Calculated properties

## Y2Ir4NiGa3 in C222, orthorhombic
HISS results
DOS within ~0.4 eV of E_F: 0.382 states/eV per atom

## LaIr2 in Fd-3m, cubic
PBEsol+SOC results
DOS within ~0.4 eV of E_F: 0.788 states/eV per atom

## HfZr4Ag in P4/mmm, tetragonal, point defect C_i^{0}, 24-atom supercell
TM results
DOS within ~0.4 eV of E_F: 1.000 states/eV per atom

## MnRh2TeO8 in P2/m, monoclinic, point defect v_Rh^{0}, 24-atom supercell
PBEsol results
remark: doubtful: the run may have ended in a false, metastable or unconverged electronic or spin state
DOS within ~0.4 eV of E_F: 0.374 states/eV per atom
near-E_F spin polarization: 8.09 %
total spin magnetic moment of the cell: 1.574 μB
largest atomic spin magnetic moment: 2.224 μB